Computed values

At the r2SCAN meta-GGA level, a Zn atom (bonded to 4 O; 3.16 Å from the defect) at interstitial H (charge -1; as a hydroxyl; nearest metals Ga at 2.5 Å, Zn at 2.6 Å, Zn at 2.6 Å, In at 2.6 Å and Zn at 2.7 Å) in amorphous oxide with a metal composition of In:Ga:Zn = 1:1:4 (remark: such values missed their lab check; a learned potential made the glass; it may ionize in a larger cell; metals trap two of the electrons, and in HSE06 such forms are almost never as stable as charge +1) shows a quadrupole coupling C_Q of ⁶⁷Zn of 12.4 MHz and a field-gradient asymmetry η of 0.76.
At the RPBE on r2SCAN+rVV10 geometries level, single Mo atom on suspended single-layer 1T-PtS2 with one V_S in the top face (remark: not checked against measurements; a trap on the path costs more to leave; from below, a trap on the path costs more to leave; assumes that the spin changes freely; leaving the opening costs more) shows a barrier to pass through the sheet from where it lands (from above) of 1.36 eV and a barrier to pass through the sheet from where it lands (from below) of 1.12 eV.
At the HSE06 hybrid DFT level, wurtzite GaN alloyed with B at 6.25% of the cation sites (fully relaxed, single Ga45B3N48 SQS, single domain) (remark: not checked against measurements) shows a piezoelectric constant e33 of 0.69 C/m², a piezoelectric constant e31 of -0.39 C/m², a piezoelectric constant e15 of -0.26 C/m² and a piezoelectric constant e31,f of a clamped film of -0.55 C/m².
At the optB88-vdW//rev-vdW-DF2 level, ScCp2Cl* + Al(C2H5)2* → ScCp2* + Al(C2H5)2Cl* on the Al/Sc-terminated Al3Sc(111) surface (remark: the same calculation in rev-vdW-DF2 missed its lab check; the path may rise further; only an estimate, as no saddle converged) shows an activation barrier from the separately adsorbed reactants of 0.57 eV.
According to HISS, an O vacancy near the interface of amorphous Al2O3 on amorphous InGa3Zn2O8 (5.1 Å into the amorphous Al2O3 from interface 2, total charge +2, reaction: H in the O vacancy + H on a nearby anion → the vacancy + H2) (remark: one path at one site in one model; the H2 is bound to the site; the reactants have a lower arrangement; not checked against measurements) has a forward barrier of 0.82 eV and a reaction energy (final less initial state) of 0.71 eV.
According to RPBE on rescaled r2SCAN geometries, migration of the H interstitial in trinickel aluminide in Pm-3m (remark: not checked against measurements; run without spin, though r2SCAN would give the crystal moments) has a migration barrier for diffusion in three dimensions (without zero-point energy) of 1.05 eV and a migration barrier for diffusion in three dimensions (with zero-point energy from r2SCAN) of 1.09 eV.
At the HSE06 (partly with r2SCAN force constants) + T-matrix and Boltzmann transport level, Al_C in 3C-silicon carbide in F-43m (charge state +1, 2 unpaired electrons, free-carrier scattering neglected, defect concentration 1 × 10²⁰ cm⁻³, T = 300 K, RTA) (remark: the same calculation in r2SCAN missed its lab check on dopants that give free carriers; the defect's scattering is probably a little low; leaves out scattering by the defect's spin or reorientation; may not be converged in the phonon mesh; rough, as its electronic state depends on the k-points) shows a phonon frequency (below which 50% of the heat is carried) of 1.9 THz and a phonon mean free path (below which 50% of the heat is carried) of 3400 nm.
At the ωB97M-V//ωB97X-D3(BJ) level, the gas-phase dissociative ionization e⁻ + SnCl3(OiPr) → SnCl3⁺ + OiPr + 2 e⁻ (remark: not checked against measurements) shows a thermochemical threshold energy at 0 K of 11.82 eV.